Simulation summary

Crystal & Symmetry & System & Functional & Remark & Result \\
\hline
BiSb₃Se₃Te₃ & Cm & As-on-Se substitution (As_Se) (site 2 of 3), 1 in 9 & PBE+D3(BJ) & - & lattice parameter a 7.191 Å; b 4.149 Å; c lattice constant 19.49 Å; average nearest-neighbor distance at the 3-coordinate dopant site 2.788 Å; volumetric strain based on volume per atom -1.105 % \\
Fe₅PtNi₄ (1 1 0) surface & P4/mmm & 5.4 Å film & DFT-PBEsol & - & surface energy σ 2.61 J/m² \\
Ti₃Nb₂N₅ & Immm & - & DFT-PBE & - & electronic density of states near the Fermi level (within about 0.2 eV) 0.448 states/eV per atom \\
ZrMo₂O₈ & P-3m1 & 2D form, 1 layer & r2SCAN+D3(BJ) & - & ΔHf -2.49 eV/atom \\
GeSi₂N₄ & Pm & S-on-N substitution (S_N) (site 5 of 8), 1 in 16 & DFT-PBE & - & substitution energy E_sub 3.80 eV \\
SnGeO₄ (1 0 0) surface & P-42₁m & 6.9 Å film & DFT-PBE & doubtful: it includes the strain energy of another functional's geometry & surface energy σ 0.94 J/m² \\
SrCa2F6 & P-3m1 & (10-10) surface, 13.6 Å film & PW91 & - & VBM depth below vacuum 6.75 eV \\
Ga₄AsP₃ & P-43m & - & DFT-PBE & - & largest normal-mode wavenumber at the simulation cell's Brillouin-zone center 338.2 cm⁻¹; GaP–GaAs mixing energy (F-43m endmembers as reference) 7.255 meV per atom \\
Sc2Ge2Te5 & P-3m1 & Al substituting for Ge, 1 in 8 & rev-vdW-DF2 & doubtful: the moment doesn't fit the electron count, so bands are partly filled on this k-mesh & M_tot per cell 0.555 Bohr magnetons; maximum spin magnetic moment on a single atom 0.056 Bohr magnetons \\
W₂Mo₃ (1 0 0) surface & C2/m & 7.0 Å film & DFT-PBE & - & work function Φ 4.12 eV \\
MoWSe4 & P-6m2 & S substituting for Se (next to 3 W), 1 in 16 & PET-OMAD-S+D3(BJ) (machine-learned potential) & - & substitution energy E_sub -0.66 eV \\
Pt2Mo-type VNi₂ (1 0 0) surface & - & 7.5 Å film & MEAM (force field) & - & surface energy σ 2.41 J/m² \\
Tl₂O & R-3m & 2D form, 1 layer & r2SCAN+D3(BJ) & - & cleavage energy 0.34 J/m² \\
InAlAsSb (11-20) surface & R3m & 4.4 Å film & DFT-PBEsol & - & computed lowest direct band-gap energy E_dir 1.487 eV \\
Zr₃CN₂ & P-3m1 & - & DFT-PBEsol & - & lattice parameter a 3.253 Å; c lattice constant 7.950 Å \\
Sc₄AlInN₆ & C2/m & - & DFT-PBE & - & average distance from In to its 6 nearest neighbors 2.288 Å; average distance from Al to its 6 nearest neighbors 2.164 Å \\
α-Sr2CrO4 & I4/mmm & (001) surface, 6.4 Å film & DFT-r2SCAN & - & work function Φ 3.12 eV \\
t-HfO₂ & - & Ti-on-Hf substitution (Ti_Hf), 1 in 8 & DFT-PBE & - & lattice parameter a 3.611 Å; c lattice constant 5.108 Å; average nearest-neighbor distance at the 4-coordinate dopant site 1.889 Å; volumetric strain based on volume per atom -2.084 % \\
ScCu & R-3m & - & DFT-PBE & - & ρ0λ along c 9.689 10⁻¹⁶ Ω m² \\
C14 Laves phase YRe₂ (10-10) surface & - & 4.7 Å film & DFT-r2SCAN & doubtful: it includes the strain energy of another functional's geometry & surface energy σ 2.19 J/m² \\
Ru & Fm-3m & neutral C interstitial, 27-atom cell, from the pure elements & DFT-PBE & - & energy of formation 0.31 eV \\
Cd₂MnS₃ & P3m1 & - & SevenNet-l3i5+D3(BJ) (machine-learned potential) & not the ground state & VRH shear modulus G 11.69 GPa; E_VRH 33.07 GPa; elastic stiffness coefficient c11 83.30 GPa; elastic stiffness coefficient c12 57.23 GPa; elastic stiffness coefficient c13 51.21 GPa; elastic stiffness coefficient c33 93.61 GPa \\
HfTa3C4 & P-43m & - & DFT-PBEsol & - & B0 221 GPa \\
InGaPAs & Cm & neutral antisite P on the As sublattice (P_As) (next to 1 Ga and 3 In), 36-atom cell, from the pure elements & DFT-PBE & - & energy of formation -0.06 eV \\
GaSe & - & Si-on-Ga substitution (Si_Ga) in a sheet, 1 in 18 & MACE-MPA-0 (machine-learned potential) & - & substitution energy E_sub 0.84 eV \\
RbO₃Cl & R3m & Sr-on-Rb substitution (Sr_Rb), 14.3% Sr & DFT-PBEsol & - & M_tot per cell 1 Bohr magnetons; maximum spin magnetic moment on a single atom 0.072 Bohr magnetons \\
CoNiPt₂ & I4/mmm & - & MACE-MPA-0 (machine-learned potential) & - & cell volume per atom 13.5 Å3/atom \\
Si₂CGe & P3m1 & Ga-on-Si substitution (Ga_Si) (next to 4 C), 6.25% Ga & revPBE & doubtful & electronic density of states near the Fermi level (within about 0.4 eV) 0.116 states/eV per atom \\
Ag & - & (0001) thin film, about 7 Å thick, with Au for the outermost Ag & DFT-PBE & - & electronic density of states near the Fermi level (within about 0.2 eV) 0.302 states/eV per atom \\
HfNbCN & P3m1 & S-on-N substitution (S_N), 1 in 9 & revTPSS & - & electronic density of states near the Fermi level (within about 0.4 eV) 0.233 states/eV per atom \\
SiGeO₄ & Cmmm & neutral antisite Si on the Ge sublattice (Si_Ge), under -2.25% of biaxial strain in the (001) plane ({001} on the underlying tetragonal axes), 24-atom cell, from the pure elements & PBEsol+D3(BJ) & doubtful: it includes the strain energy of another functional's geometry & energy of formation -3.02 eV \\
MnAs (0 0 1) surface & Pnma & 8.9 Å film & DFT-PBEsol & - & work function Φ 4.72 eV \\